Calculated properties

We ran SevenNet-l3i5 (machine-learned potential) on Cs2BaCd2O4 (C2/m, monoclinic) (remark: without LO-TO splitting) and found that its top zone-centre optical mode is 421 cm^-1.
We ran PBEsol on a substitutional indium impurity at the aluminum site (In_Al) (14-fold site) in Fe4Al3Si (P4/mmm, tetragonal) (1 of 12 replaced) and found that its density of states within about 0.4 eV of the Fermi energy is 0.988 states/eV per atom and its maximum local spin moment is 0.804 μB.
When Tl2TiFCl4 (P4/mmm, tetragonal) is calculated with HSE06 (remark: doubtful), the calculated largest energy gap near the Fermi level is 2.239 eV.
When Fe5As4 (Imm2, orthorhombic) is calculated with PBEsol, the net magnetic moment μ is 0.65 Bohr magnetons per atom.